DFT results

formula, space group, method, result
Ag₂RaSiSe₄, I222, DFT-PBEsol, direction-averaged hole mass mh (harmonic mean) 0.321 m_e
SnPt₄Sr, F4̄3m, PET-OMAD-S (machine-learned potential), B0 145 GPa